Calculated properties

trigonal Y$_2$ZrRh$_3$ in P$\bar{3}$m1, (10$\bar{1}$0) face, 12.2 Å film by MS-B86bl (remark: doubtful: it includes the strain energy of another functional's geometry) -> surface energy 1.3 J m-2
tetragonal Nb$_5$VW$_4$ in P4/mmm, (101) face, 6.3 Å film by r2SCAN meta-GGA -> surface energy 3.3 J m-2
SrLaCuTe3 in P21/m, (010) surface, 4.4 Å film by r2SCAN+D3(BJ)-ATM -> surface energy 0.5 J m-2
triclinic InGa$_3$PAs$_3$ in P1, (010) face, 6.0 Å film by GGA-PBEsol -> surface energy 0.7 J m-2
orthorhombic PuCoC$_2$ in Amm2, (010) face, 11.2 Å film by PET-OMat-S (machine-learned potential) -> surface energy 2.2 J m-2
CaTaNO2(100) slab in I4/mcm, 10.9 Å film by HSEsol (remark: doubtful: it includes the strain energy of another functional's geometry) -> surface energy 1.3 J m-2
pyrite-type GeN$_2$, (001) face, 4.7 Å film by rev-vdW-DF2 -> surface energy 1.9 J m-2
rubidium potassium niobium oxide (RbK2NbO4) in I-42m, (100) slab, 11.8 Å film by SevenNet-l3i5 (machine-learned potential) -> surface energy 0.3 J m-2
tetragonal TiCoAgAl in P4mm, (110) face, 12.1 Å film by EAM (force field) -> surface energy 1.3 J m-2
LaCoBN in P4/nmm, (100) surface, 5.5 Å film by DFT-LDA (remark: doubtful: it includes the strain energy of another functional's geometry) -> surface energy 2.2 J m-2
KCrSeTe in R3m, (11-20) surface, 3.9 Å film by GGA-PBEsol -> surface energy 0.3 J m-2
tetragonal SrH$_4$N$_2$ in I4$_1$/amd, (001) face, 13.6 Å film by HSE06 hybrid DFT -> surface energy 0.4 J m-2